Sr2MgPt2Sn3 (Cm, #8), Bi_Sn (site 3 of 3), 1 out of 12 | WC (remark: doubtful: it includes the strain energy of another functional's geometry) | ΔE_sub: 0.52 eV
Li2TeI6, 2D sheet | HISS | calculated widest band gap in the vicinity of the Fermi level: 3.046 eV | calculated occupied-unoccupied gap: 3.046 eV
Au3Ag2In (P-6m2), (11-20) surface, 7.4 Å film | DFT-r2SCAN | work function φ: 4.49 eV
Sc3ZrO6 (P21/m, #11) | DFT-HSE06 | formation enthalpy: -3.55 eV per atom